Simulation summary

Cs1 K1 Sb1 in Pnma, orthorhombic by r2SCAN+rVV10 -> magnetic moment 0.00 μ_B/atom
Al1 Li1 O5 Ta2 in P-6c2, hexagonal by r2SCAN -> magnetic moment 0.00 μ_B/atom
spinel CdIn2Se4 in Fd-3m by r2SCAN+rVV10 -> magnetic moment 0.00 μ_B/atom
Al18 Fe8 Si5 in R-3, rhombohedral by r2SCAN -> magnetic moment 0.00 μ_B/atom
Be4 Te5 Zn1 in I-4, tetragonal by r2SCAN+rVV10 -> magnetic moment 0.00 μ_B/atom
Pt1 Se3 Sn1 in Pnma, orthorhombic by r2SCAN+rVV10 -> magnetic moment 0.00 μ_B/atom
Ir2B in P42/mnm by r2SCAN -> magnetic moment 0.00 μ_B/atom
Cu1 Ir1 Y1 in Imma, orthorhombic by MS2 -> magnetic moment 0.00 μ_B/atom
Al6 Br1 F1 Na4 O24 Si6 Tl4 in P2, monoclinic by r2SCAN -> magnetic moment 0.00 μ_B/atom
In1 O6 Sb3 in I-42m, tetragonal by r2SCAN+rVV10 -> magnetic moment 0.00 μ_B/atom
As4 Li3 Mn4 in P-42m, tetragonal by r2SCAN -> magnetic moment 0.00 μ_B/atom
P4 Th3 in I-43d, cubic by HSE06 -> magnetic moment 0.00 μ_B/atom